An O atom (bonded to 3 In; 2.63 Å from the defect) at an O vacancy holding two H (charge +2; as one H on metal and a hydroxyl; the missing O was bonded to 2 In and 1 Ga; nearest metals Ga at 1.9 Å, In at 2.0 Å, In at 2.3 Å, Ga at 3.3 Å and Zn at 3.6 Å) in a-InGaZnO4 (cooling rate 3 K/ps) was studied in HSE06 on r2SCAN geometries (remark: such values missed their lab check; a learned potential made the glass), where its electric quadrupole coupling constant C_Q of the O-17 nucleus equals 4.67 MHz.